Simulation summary

* Sc2 Zn1 Zr1 [P4/mmm]: BEEF-vdW density of states within about 0.2 eV of the Fermi energy 1.102 states/eV per atom, average electron speed at the Fermi level 2.211 10⁵ m/s
* Al3 Co1 Ti4 [Cm], biaxial ε∥ = -0.5%, (001) plane: SOGGA11 density of states within about 0.2 eV of the Fermi energy 0.984 states/eV per atom
* Ag2Cr2SnS6 [C2/m], C2/m order with 33% unlike pairs: r²SCAN (remark: doubtful: the cells may differ in a second way, such as a distortion that only some of them made, so their differences needn't come from the stated change) crystal density 4.636 g cm⁻³, average nearest-neighbor distance 2.433 angstrom, unit-cell edge length c 13.68 angstrom, interaxial angle β in the conventional cell 98.68 deg
* Au4 Pb1 [I4/mmm]: PBEsol computed E_gap 0.00 eV
* Na4Li4HfZrO8 [P-1]: HLE16 (remark: doubtful) direction-averaged hole mass mh (harmonic mean) 1.924 mₑ
* TaMnNi2 [P4/mmm]: WC magnetic moment per atom 0.45 μ_B/atom
* Mn1 Nd2 Re1 Sn2 [P-4m2], P = 4.5 GPa: PBEsol (remark: doubtful) density of states within about 0.2 eV of the Fermi energy 2.368 states/eV per atom, degree of spin polarisation around EF 67.09 %, maximum spin magnetic moment on a single atom 3.076 μB
* Cd4Te3Se [P-43m], +1.6% biaxial strain in the (001) plane, other dimensions held: r²SCAN average nearest-neighbor distance 2.776 angstrom, minimum first-shell distance around Se 2.726 angstrom, maximum distance from Se to its first-shell neighbors 2.726 angstrom
* Mg1 Mn1 Si1 [P4/nmm]: PBEsol+DMFT largest persistent d-electron local moment in the paramagnet 2.085 μB, max. instantaneous d moment 2.685 μB
* Hg1 S1 Se1 Zn1 [R3m]: PET-OMAD-S (machine-learned potential) lowest zone-center optical phonon frequency (negative if imaginary) 18.90 cm-1
* Ca1 K2 Se2 [P-3m1], biaxial ε∥ = +1.6%, (10-10) plane: MS0 (remark: doubtful) direction-averaged hole mass mh (harmonic mean) 2.611 mₑ
* Ba1 Co1 Ni3 O8 [R-3m]: r²SCAN magnetic moment per atom 0.08 μ_B/atom
* Bi2 Cu1 F1 S3 [P2_1/m], +2% strain along [010], no Poisson relaxation: PBEsol average nearest-neighbor distance 2.441 angstrom, minimum first-shell distance around S 2.310 angstrom, maximum distance from S to its first-shell neighbors 2.900 angstrom
* Ir1 Ru5 [Cmmm]: TM density of states within about 0.2 eV of the Fermi energy 1.001 states/eV per atom
* As1 Ba1 Pd2 Sb1 [I4/mmm], +6.75% shear deformation between [001] and [110]: PET-OMAD-S (machine-learned potential) E_strain 12.45 meV atom⁻¹, τ 2.652 GPa
* NaLaTi2O6 (sodium lanthanum titanate) [P4/mmm]: SevenNet-0 (machine-learned potential) average volume per atom 12.0 A^3/atom
* Cr2 Pt1 Rh5 [I4/mmm]: LDA density of states within about 0.2 eV of the Fermi energy 0.952 states/eV per atom, degree of spin polarisation around EF 43.86 %, maximum spin magnetic moment on a single atom 1.641 μB
* CsTlSnF6 [P312]: SevenNet-l3i5 (machine-learned potential) average volume per atom 24.6 A^3/atom
* Hf2FePtSb2 [I-42d], +1.2% biaxial strain in the (001) plane: HSE06 a 6.276 angstrom, unit-cell edge length c 12.16 angstrom, crystal density 11.81 g cm⁻³, average nearest-neighbor distance 2.649 angstrom, minimum first-shell distance around Hf 2.644 angstrom, maximum distance from Hf to its first-shell neighbors 3.334 angstrom
* 1T-HfSe2 [P-3m1], +3% uniaxial strain along [1-100]: HLE17 electron effective mass 0.56 mₑ
* Rb4RuO4 [C2/m]: r²SCAN average volume per atom 21.3 A^3/atom
* Al5 In1 P3 Sb3 [P3m1], under biaxial strain of +1.6% in the (0001) plane, other dimensions fixed: r²SCAN average nearest-neighbor distance 2.510 angstrom, minimum first-shell distance around In 2.566 angstrom, maximum distance from In to its first-shell neighbors 2.727 angstrom
* Ni3 Pt3 Ti2 [Pmmm], +1% axial strain in the [010] direction: PBEsol E_strain 0.938 meV atom⁻¹, uniaxial tensile stress (negative in compression) 2.519 GPa
* Al1 Ga1 N1 Sb1 [P3m1]: r²SCAN crystal density 5.067 g cm⁻³, average nearest-neighbor distance 2.118 angstrom, a 3.674 angstrom, unit-cell edge length c 6.518 angstrom, avg. NN distance at the Ga site (3 neighbors) 2.171 angstrom